Calculated properties

TlLiF4 [I4_1/a] | HSE06 | calculated minimum vertical gap between the valence and conduction bands: 4.74 eV
LaPO4 [Cmcm] | r2SCAN | crystallographic density D_x: 4.62 g/cm^3 | cohesive energy (E_coh): 6.39 eV atom⁻¹ [expt.: LaPO4 (monazite, P21/c): density 5.08 g/cm³ (calculated from cell)]
rock-salt MgSe [Fm-3m] | HSEsol | formation energy: -1.44 eV atom⁻¹ [expt.: formation enthalpy -272.3 kJ/mol, or -1.411 eV/atom (rocksalt, 298 K)]
Gd4CN2Se [R-3m] | r2SCAN (remark: the magnetic order is undecided) | magnetic moment: 0.00 μB per atom